Simulation summary

crystal & symmetry & case & theory & remark & highest Γ-point phonon frequency [1/cm] \\
\hline
hafnium sulfide (HfS2) & - & atomically thin sheet, uniaxial strain of +3% in the sheet plane, transverse to the shortest primitive vector, no Poisson relaxation & PBEsol & without LO-TO splitting & 316 \\
CuOSeV & Pmm2 & - & PET-OMat-S (machine-learned potential) & doubtful: it relaxed to a cell whose proportions differ from the given one's by over 8%; without LO-TO splitting & 504 \\
As3Ga3InSb & Cm & - & PET-OMat-S+D3(BJ) (machine-learned potential) & without LO-TO splitting & 255 \\
molybdenum zirconium titanium silicide (MoZrTi2Si4) & Pmmm & - & PET-MAD-S 1.6 (machine-learned potential) & without LO-TO splitting & 418 \\
Mg-Zr compound MgZr & P-6m2 & - & r²SCAN & without LO-TO splitting & 234 \\
LiRhAl2 & Fm-3m & -1% biaxial strain in the (001) plane & PBEsol & without LO-TO splitting & 460 \\
rutile O2W & - & - & r²SCAN & without LO-TO splitting & 722 \\
GeMgN2 & P3m1 & - & PBEsol & without LO-TO splitting & 817 \\
Mn-Al-Ga compound Mn2AlGa2 & Cmmm & - & MACE-MPA-0 (machine-learned potential) & without LO-TO splitting & 289 \\
tungsten rhenium oxide (WReO6) & Pmma & - & LDA & without LO-TO splitting & 1028 \\
AlInSb2 & P-4m2 & -0.75% uniaxial strain along [001] & LDA & without LO-TO splitting & 312 \\
HgS3Se2Zn4 & R3m & - & MACE-MPA-0 (machine-learned potential) & without LO-TO splitting & 302 \\